First-principles data

Crystal & Case & Theory & Remark & Result \\
\hline
a-InZnO (In:Zn = 2:1) & In atom (neighbours O at 2.13, 2.17, 2.17, 2.21, 2.21 and 2.24 Å; nearest metal Zn at 3.13 Å; 4.57 Å from the defect) at interstitial H (charge 0; as H on metal; nearest metals Zn at 1.7 Å, In at 2.3 Å, Zn at 2.4 Å, Zn at 2.6 Å and In at 3.2 Å) & LAK on r2SCAN geometries & a learned potential made the glass; the structure isn't a minimum in HSE06; this form is never the stable one in HSE06 & Ns↑ − Ns↓ in the atom's PAW sphere -0.001 electrons; atomic p spin population (PAW sphere) 0.002 electrons; d-projected spin population within the atomic PAW sphere 0.003 electrons \\
a-InGaO (In:Ga = 1:5) & Ga atom (neighbours O at 1.85, 1.86, 1.87 and 1.88 Å; nearest metal Ga at 2.73 Å; 3.91 Å from the defect) at an O vacancy (charge +1; the missing O was bonded to 1 In and 2 Ga; nearest metals Ga at 1.5 Å, Ga at 2.5 Å, In at 2.6 Å, In at 3.4 Å and Ga at 3.6 Å) & HSE06 on r2SCAN geometries & a learned potential made the glass; this form is never the stable one in HSE06 & Ns↑ − Ns↓ in the atom's PAW sphere 0.005 electrons; atomic p spin population (PAW sphere) 0.004 electrons; d-projected spin population within the atomic PAW sphere 0.001 electrons \\
amorphous Ga-Zn oxide (Ga:Zn = 2:1) & Ga atom (neighbours O at 1.81, 1.83 and 1.90 Å; nearest metal Ga at 3.06 Å; 2.05 Å from the defect) with the most spin in its sphere at an O vacancy holding one H (charge 0; as H on metal; the missing O was bonded to 3 Ga; nearest metals Ga at 1.6 Å, Ga at 2.1 Å, Ga at 2.1 Å, Zn at 3.4 Å and Ga at 3.5 Å) & HSE06 on r2SCAN geometries & a learned potential made the glass; this form is never the stable one in HSE06 & Ns↑ − Ns↓ in the atom's PAW sphere 0.056 electrons; atomic p spin population (PAW sphere) 0.076 electrons; d-projected spin population within the atomic PAW sphere 0.013 electrons \\
a-InZnO (In:Zn = 1:2) & O atom (neighbours Zn at 2.00 Å (which has 4 O), Zn at 2.07 Å (4 O), In at 2.13 Å (3 O), In at 2.22 Å (5 O); 5.96 Å from the defect) at an O vacancy holding one H (charge 0; as H on metal; the missing O was bonded to 4 Zn; nearest metals Zn at 1.7 Å, Zn at 1.8 Å, Zn at 2.3 Å, Zn at 3.2 Å and Zn at 3.4 Å) & HSE06 on r2SCAN geometries & a learned potential made the glass; this form is never the stable one in HSE06 & Ns↑ − Ns↓ in the atom's PAW sphere 0.006 electrons; atomic p spin population (PAW sphere) 0.062 electrons \\
a-GaZnO (Ga:Zn = 1:5) & Zn atom (neighbours O at 1.96, 1.99, 2.00 and 2.02 Å; nearest metal Ga at 2.94 Å; 4.1 Å from the defect) at interstitial H (charge 0; as H on metal; nearest metals Zn at 1.7 Å, Zn at 1.7 Å, Zn at 2.4 Å, Ga at 3.0 Å and Ga at 3.3 Å) & HSE06 on r2SCAN geometries & a learned potential made the glass; this form is never the stable one in HSE06 & Ns↑ − Ns↓ in the atom's PAW sphere -0.002 electrons; atomic p spin population (PAW sphere) 0.001 electrons; d-projected spin population within the atomic PAW sphere 0.004 electrons \\
amorphous InGaZnO_x (In/Ga/Zn molar ratio 3/1/1) & In atom (neighbours O at 2.10, 2.18, 2.20 and 2.21 Å; nearest metal In at 3.09 Å; 1.87 Å from the defect) with the most spin in its sphere at an O vacancy (charge +1; the missing O was bonded to 3 In; nearest metals In at 1.9 Å, In at 2.1 Å, In at 2.7 Å, Zn at 3.2 Å and In at 3.6 Å) & DFT-r2SCAN & a learned potential made the glass; this form is never the stable one in HSE06 & Ns↑ − Ns↓ in the atom's PAW sphere 0.069 electrons; atomic p spin population (PAW sphere) 0.072 electrons; d-projected spin population within the atomic PAW sphere 0.007 electrons \\
amorphous Ga-Zn oxide (Ga:Zn = 1:1) & Zn atom (neighbours O at 1.91, 1.94, 1.98 and 2.00 Å; nearest metal Zn at 2.92 Å; 4.99 Å from the defect) at an O vacancy (charge +1; the missing O was bonded to 2 Ga and 1 Zn; nearest metals Ga at 1.8 Å, Zn at 2.2 Å, Ga at 2.9 Å, Zn at 2.9 Å and Ga at 3.2 Å) & HSE06 on r2SCAN geometries & a learned potential made the glass; this form is never the stable one in HSE06 & Ns↑ − Ns↓ in the atom's PAW sphere 0.003 electrons; atomic p spin population (PAW sphere) 0.003 electrons; d-projected spin population within the atomic PAW sphere 0.002 electrons \\
amorphous InGaZnO_x (In/Ga/Zn molar ratio 2/3/1) & In atom (neighbours O at 2.09, 2.11, 2.20, 2.25 and 2.32 Å; H at 2.00 Å; nearest metal In at 2.98 Å; 2.0 Å from the defect) at an O vacancy holding one H (charge 0; as H on metal; the missing O was bonded to 1 In and 2 Ga; nearest metals Ga at 1.8 Å, Ga at 1.9 Å, In at 2.2 Å, Ga at 3.5 Å and Ga at 3.8 Å) & LAK on r2SCAN geometries & a learned potential made the glass; this form is never the stable one in HSE06 & Ns↑ − Ns↓ in the atom's PAW sphere -0.005 electrons; atomic p spin population (PAW sphere) -0.003 electrons; d-projected spin population within the atomic PAW sphere 0.002 electrons \\
amorphous InGaZnO_x (In/Ga/Zn molar ratio 10/1/1) & In atom (neighbours O at 1.97, 2.09, 2.10, 2.23 and 2.33 Å; nearest metal In at 3.13 Å; 2.97 Å from the defect) at interstitial H (charge 0; as H on metal; nearest metals Zn at 1.8 Å, In at 2.4 Å, Ga at 2.7 Å, In at 3.0 Å and Ga at 3.1 Å) & HSE06 on r2SCAN geometries & a learned potential made the glass; this form is never the stable one in HSE06 & Ns↑ − Ns↓ in the atom's PAW sphere -0.001 electrons; atomic p spin population (PAW sphere) -0.002 electrons; d-projected spin population within the atomic PAW sphere 0.000 electrons \\
amorphous InGaZnO4 of low density (4.75 g/cm³) & O atom (neighbours Ga at 1.84 Å (which has 4 O), Ga at 1.89 Å (4 O), In at 2.31 Å (4 O); 3.07 Å from the defect) at an O vacancy (charge +1; the missing O was bonded to 2 In, 1 Ga and 1 Zn; nearest metals Ga at 1.9 Å, Zn at 2.4 Å, In at 2.7 Å, In at 2.8 Å and Zn at 3.4 Å) & DFT-r2SCAN & a learned potential made the glass; this form is never the stable one in HSE06 & Ns↑ − Ns↓ in the atom's PAW sphere 0.007 electrons; atomic p spin population (PAW sphere) 0.076 electrons \\
amorphous InGaZnO_x (In/Ga/Zn molar ratio 2/1/2) & In atom (neighbours O at 2.07, 2.10, 2.14, 2.16 and 2.24 Å; nearest metal In at 3.28 Å; 3.49 Å from the defect) at an O vacancy (charge +1; the missing O was bonded to 2 In, 1 Ga and 1 Zn; nearest metals Zn at 1.9 Å, In at 2.2 Å, Ga at 2.4 Å, In at 2.6 Å and Zn at 3.1 Å) & DFT-r2SCAN & a learned potential made the glass; it may ionize in a larger cell; this form is never the stable one in HSE06 & Ns↑ − Ns↓ in the atom's PAW sphere 0.004 electrons; atomic p spin population (PAW sphere) 0.000 electrons; d-projected spin population within the atomic PAW sphere 0.001 electrons \\
amorphous In-Ga-Zn oxide (In:Ga:Zn = 2:1:3) & O atom (neighbours Zn at 1.99 Å (which has 4 O), Zn at 2.01 Å (4 O), In at 2.13 Å (6 O), In at 2.24 Å (5 O); 3.48 Å from the defect) at an O vacancy holding one H (charge 0; as H on metal; the missing O was bonded to 2 In, 1 Ga and 1 Zn; nearest metals In at 1.7 Å, In at 1.8 Å, Ga at 2.5 Å, Zn at 2.6 Å and Zn at 3.2 Å) & HSE06 on r2SCAN geometries & a learned potential made the glass; this form is never the stable one in HSE06 & Ns↑ − Ns↓ in the atom's PAW sphere 0.003 electrons; atomic p spin population (PAW sphere) 0.046 electrons \\
amorphous InGaZnO_x (In/Ga/Zn molar ratio 5/1/6) & O atom (neighbours Zn at 2.05 Å (which has 4 O), Zn at 2.06 Å (4 O), In at 2.22 Å (5 O), In at 2.28 Å (5 O); H at 2.14 Å; 2.14 Å from the defect) at interstitial H (charge 0; as H on metal; nearest metals Zn at 1.8 Å, Zn at 1.9 Å, In at 2.1 Å, Zn at 2.1 Å and In at 3.2 Å) & LAK on r2SCAN geometries & a learned potential made the glass; the structure isn't a minimum in HSE06; this form is never the stable one in HSE06 & Ns↑ − Ns↓ in the atom's PAW sphere 0.007 electrons; atomic p spin population (PAW sphere) 0.164 electrons \\
amorphous InGaZnO_x (In/Ga/Zn molar ratio 2/1/1) & In atom (neighbours O at 2.04, 2.10, 2.11 and 2.18 Å; nearest metal Zn at 2.94 Å; 2.47 Å from the defect) at an O vacancy (charge +1; the missing O was bonded to 3 In and 1 Zn; nearest metals In at 2.1 Å, Zn at 2.2 Å, In at 2.3 Å, In at 2.5 Å and Ga at 3.3 Å) & LAK on r2SCAN geometries & a learned potential made the glass; it may ionize in a larger cell; this form is never the stable one in HSE06 & Ns↑ − Ns↓ in the atom's PAW sphere 0.009 electrons; atomic p spin population (PAW sphere) 0.001 electrons; d-projected spin population within the atomic PAW sphere 0.000 electrons \\
amorphous InGaZnO_x (In/Ga/Zn molar ratio 1/3/6) & Ga atom (neighbours O at 1.85, 1.87 and 1.91 Å; H at 1.85 Å; nearest metal Ga at 2.72 Å; 1.8 Å from the defect) at an O vacancy holding one H (charge 0; as H on metal; the missing O was bonded to 1 Ga and 3 Zn; nearest metals Ga at 1.8 Å, Zn at 1.9 Å, Zn at 2.4 Å, Zn at 2.7 Å and Ga at 2.9 Å) & DFT-r2SCAN & a learned potential made the glass; it may ionize in a larger cell; this form is never the stable one in HSE06 & Ns↑ − Ns↓ in the atom's PAW sphere 0.051 electrons; atomic p spin population (PAW sphere) 0.039 electrons; d-projected spin population within the atomic PAW sphere 0.009 electrons \\
a-InGaO (In:Ga = 1:1) & O atom (neighbours Ga at 1.95 Å (which has 5 O), In at 2.03 Å (3 O), In at 2.17 Å (5 O); 2.75 Å from the defect) at an O vacancy (charge +1; the missing O was bonded to 1 In and 2 Ga; nearest metals In at 1.5 Å, Ga at 1.8 Å, Ga at 3.5 Å, Ga at 3.5 Å and In at 3.5 Å) & HSE06 on r2SCAN geometries & a learned potential made the glass; this form is never the stable one in HSE06 & Ns↑ − Ns↓ in the atom's PAW sphere 0.004 electrons; atomic p spin population (PAW sphere) 0.051 electrons \\
am-In₂O₃ & In atom (neighbours O at 2.04, 2.09 and 2.19 Å; nearest metal In at 3.19 Å; 2.46 Å from the defect) with the most spin in its sphere at an O vacancy holding one H (charge 0; as H on metal; the missing O was bonded to 3 In; nearest metals In at 2.1 Å, In at 2.5 Å, In at 2.5 Å, In at 3.3 Å and In at 3.6 Å) & HSE06 on r2SCAN geometries & a learned potential made the glass; it may ionize in a larger cell; this form is never the stable one in HSE06 & Ns↑ − Ns↓ in the atom's PAW sphere 0.186 electrons; atomic p spin population (PAW sphere) 0.098 electrons; d-projected spin population within the atomic PAW sphere -0.001 electrons \\
a-InGaO (In:Ga = 1:2) & O atom (neighbours Ga at 1.94 Å (which has 5 O), In at 2.20 Å (5 O), In at 2.23 Å (6 O); H at 1.81 Å; 1.81 Å from the defect) with the most spin in its sphere at an O vacancy holding two H (charge +1; as two H on metals; the missing O was bonded to 1 In and 2 Ga; nearest metals Ga at 1.8 Å, In at 2.4 Å, In at 3.1 Å, Ga at 3.3 Å and Ga at 3.4 Å) & LAK on r2SCAN geometries & a learned potential made the glass; this form is never the stable one in HSE06 & Ns↑ − Ns↓ in the atom's PAW sphere 0.015 electrons; atomic p spin population (PAW sphere) 0.362 electrons \\
amorphous InGaZnO_x (In/Ga/Zn molar ratio 1/1/4) & In atom (neighbours O at 2.08, 2.13, 2.13, 2.20 and 2.21 Å; nearest metal Zn at 3.03 Å; 3.76 Å from the defect) at interstitial H (charge 0; as H on metal; nearest metals Zn at 1.7 Å, Zn at 1.7 Å, Zn at 3.3 Å, Ga at 3.4 Å and In at 3.5 Å) & LAK on r2SCAN geometries & a learned potential made the glass; the structure isn't a minimum in HSE06; this form is never the stable one in HSE06 & Ns↑ − Ns↓ in the atom's PAW sphere -0.002 electrons; atomic p spin population (PAW sphere) -0.003 electrons; d-projected spin population within the atomic PAW sphere 0.001 electrons \\
amorphous Ga2O3 & Ga atom (neighbours O at 1.90, 1.94, 1.95, 1.97 and 1.98 Å; nearest metal Ga at 2.76 Å; 4.47 Å from the defect) at an O vacancy (charge +1; the missing O was bonded to 3 Ga; nearest metals Ga at 1.9 Å, Ga at 2.3 Å, Ga at 2.9 Å, Ga at 3.2 Å and Ga at 3.5 Å) & HSE06 on r2SCAN geometries & a learned potential made the glass; this form is never the stable one in HSE06 & Ns↑ − Ns↓ in the atom's PAW sphere 0.001 electrons; atomic p spin population (PAW sphere) -0.001 electrons; d-projected spin population within the atomic PAW sphere 0.000 electrons \\
a-GaZnO (Ga:Zn = 5:1) & Ga atom (neighbours O at 1.82, 1.82, 1.86 and 1.93 Å; nearest metal Ga at 2.82 Å; 3.41 Å from the defect) at an O vacancy (charge +1; the missing O was bonded to 2 Ga and 2 Zn; nearest metals Ga at 2.0 Å, Ga at 2.1 Å, Zn at 2.5 Å, Zn at 2.7 Å and Ga at 3.1 Å) & LAK on r2SCAN geometries & a learned potential made the glass; this form is never the stable one in HSE06 & Ns↑ − Ns↓ in the atom's PAW sphere 0.004 electrons; atomic p spin population (PAW sphere) 0.003 electrons; d-projected spin population within the atomic PAW sphere 0.000 electrons \\
a-GaZnO (Ga:Zn = 1:2) & Ga atom (neighbours O at 1.84, 1.84, 1.87 and 1.88 Å; nearest metal Ga at 3.02 Å; 2.66 Å from the defect) at interstitial H (charge 0; as H on metal; nearest metals Zn at 1.8 Å, Zn at 2.3 Å, Zn at 2.4 Å, Ga at 2.7 Å and Ga at 2.8 Å) & DFT-r2SCAN & a learned potential made the glass; the structure isn't a minimum in HSE06; this form is never the stable one in HSE06 & Ns↑ − Ns↓ in the atom's PAW sphere -0.002 electrons; atomic p spin population (PAW sphere) -0.004 electrons; d-projected spin population within the atomic PAW sphere 0.000 electrons \\
amorphous In-Ga-Zn oxide (In:Ga:Zn = 1:2:1) & Zn atom (neighbours O at 1.96, 1.96, 1.99 and 2.07 Å; nearest metal Ga at 3.00 Å; 4.67 Å from the defect) at an O vacancy (charge +1; the missing O was bonded to 1 In and 2 Ga; nearest metals Ga at 1.8 Å, Ga at 2.3 Å, In at 3.3 Å, In at 3.3 Å and Ga at 3.5 Å) & HSE06 on r2SCAN geometries & a learned potential made the glass; this form is never the stable one in HSE06 & Ns↑ − Ns↓ in the atom's PAW sphere 0.005 electrons; atomic p spin population (PAW sphere) 0.003 electrons; d-projected spin population within the atomic PAW sphere 0.001 electrons \\
amorphous InGaZnO_x (In/Ga/Zn molar ratio 3/1/2) & O atom (neighbours Ga at 1.85 Å (which has 3 O), In at 2.17 Å (6 O), In at 2.22 Å (6 O); 3.18 Å from the defect) at an O vacancy (charge +1; the missing O was bonded to 2 In, 1 Ga and 1 Zn; nearest metals Ga at 1.8 Å, In at 2.2 Å, In at 2.6 Å, Zn at 2.7 Å and Ga at 3.7 Å) & LAK on r2SCAN geometries & a learned potential made the glass; it may ionize in a larger cell; this form is never the stable one in HSE06 & Ns↑ − Ns↓ in the atom's PAW sphere 0.005 electrons; atomic p spin population (PAW sphere) 0.054 electrons \\